First-principles data

ordered ZnAl1.5Ga0.5Te4 [C2, no. 5] by DFT-r2SCAN -> volumetric mass density 4.984 g/cm^3, average nearest-neighbour interatomic distance 2.640 Å, cell length a 8.536 Å, length of lattice vector b 11.90 Å, lattice parameter c 8.542 Å, lattice parameter β (conventional cell) 90.02 deg
Mn-Co-Au compound Mn2Co3Au3 [Pmmm, no. 47], in the unit cell of Mn2Pd3Au3 by SOGGA11 -> magnetization M 1.6 μB/atom
Pt-Pb compound Pt8Pb [I4/mmm, no. 139] by SevenNet-l3i5 (machine-learned potential) -> polycrystalline shear modulus in the Voigt-Reuss-Hill approximation 32.80 GPa, VRH Young's modulus 93.17 GPa, elastic constant C11 233.3 GPa, elastic constant C12 165.3 GPa, elastic constant C13 181.7 GPa, elastic constant C33 236.5 GPa
yttrium rhenium platinum silicide Y2RePt3Si4 [P-4m2, no. 115], biaxially strained by +1.5% in the (001) plane by DFT-r2SCAN -> electronic density of states near the Fermi level (within about 0.2 eV) 0.336 states/eV per atom, ΔE vs. the undeformed cell 6.044 meV atom⁻¹, mean in-plane stress (negative in compression) 3.786 GPa
cubic double perovskite AlO6Sr2Ta, biaxially strained by +1% in the (110) plane by DFT-HSE06 -> computed direct band gap 4.699 eV, 50th-percentile optical transition energy 10.52 eV
YbAu2 [Fd-3m] by TPSS (remark: doubtful: it includes the strain energy of another functional's geometry) -> formation energy per atom -0.7 eV/atom
palladium manganese antimonide Pd5Mn2Sb [I4/mmm, no. 139] by DFT (LDA) (remark: not the ground state) -> electronic density of states near the Fermi level (within about 0.2 eV) 0.549 states/eV per atom, spin polarization near the Fermi level -7.87 %, maximum local spin moment 3.832 μB
Hf-Mn-Au compound Hf2MnAu9 [P4/mmm, no. 123] by DFT-PBEsol -> spin polarization near the Fermi level -16.74 %, maximum local spin moment 4.240 μB
C10H4N2S2 [P-1], at 4 GPa by r²SCAN+D3(BJ) -> m_h* (harmonic average over directions) 1.178 m₀
Ti4Ru [R-3m] by DFT (LDA) -> electronic density of states near the Fermi level (within about 0.2 eV) 1.054 states/eV per atom
Au-Ag-Bi compound Au4Ag2Bi3 [C2/m, no. 12] by DFT-PBEsol -> electronic density of states near the Fermi level (within about 0.2 eV) 0.379 states/eV per atom
SrAu4Bi4 [I4/m] by PET-OMat-S (machine-learned potential) -> lowest Γ-point phonon frequency excluding acoustic modes (imaginary reported as negative) 27.37 cm^-1
Al-Co-Cu compound AlCo2Cu4 [P1, no. 1] by EAM (force field) -> polycrystalline shear modulus in the Voigt-Reuss-Hill approximation 33.91 GPa, VRH Young's modulus 90.34 GPa, Poisson's ratio from the Hill-averaged bulk and shear moduli 0.332, longitudinal sound speed in the polycrystalline material 4.178 km s⁻¹, polycrystalline transverse sound velocity 2.095 km s⁻¹, θ_D from elastic constants 303.4 K
In2O5Si [Pnma, no. 62] by DFT-r2SCAN -> volumetric mass density 5.221 g/cm^3, average nearest-neighbour interatomic distance 1.789 Å, cell length a 8.475 Å, length of lattice vector b 6.499 Å, lattice parameter c 7.801 Å, d_avg (In site to first-shell neighbours) 2.159 Å
ordered Cd0.5Hg0.5Se [Fd-3m, no. 227] by vdW-DF-C09 (remark: doubtful: it includes the strain energy of another functional's geometry) -> formation energy per atom -0.4 eV/atom
Ti-Zr compound TiZr8 [P6/mmm, no. 191] by r²SCAN+SOC -> volume 22 Å³/atom
chromium silicide Cr5Si [Cmmm, no. 65], at 5 gigapascals by DFT-PBEsol (remark: doubtful) -> magnetization M 0.3 μB/atom
Ag-Mg compound AgMg5 [I4/mcm, no. 140], in the unit cell of AgCd5 by DFT-HSE06 -> electronic density of states near the Fermi level (within about 0.4 eV) 0.337 states/eV per atom
C14H14N4O4 [P-1, no. 2] by rVV10 -> formation energy per atom -0.3 eV/atom
ordered Pd2AgZn0.5Hg0.5 [P4/mmm, no. 123] by PET-MAD-S 1.6 (machine-learned potential) -> elastic constant C44 65.17 GPa, Poisson's ratio from the Hill-averaged bulk and shear moduli 0.369, longitudinal sound speed in the polycrystalline material 3.822 km s⁻¹, polycrystalline transverse sound velocity 1.742 km s⁻¹, θ_D from elastic constants 232.0 K
Ba2CuFeO3S [P4/nmm, no. 129], biaxially strained by -3.6% in the (100) plane by DFT (LDA) -> magnetization M 0.6 μB/atom
As2BaO8Ti [P-3, no. 147], (0001) plane strained biaxially by +4.5%, remaining dimensions unchanged by DFT (LDA) -> computed energy band gap 2.7 eV
Ru-Pd compound RuPd8 [I4/mmm, no. 139] by PET-OMat-S (machine-learned potential) -> formation energy per atom 0.0 eV/atom
hafnium cobalt germanide HfCo4Ge6 [I-42m, no. 121] by vdW-DF2 (remark: doubtful: it includes the strain energy of another functional's geometry) -> formation energy per atom 0.0 eV/atom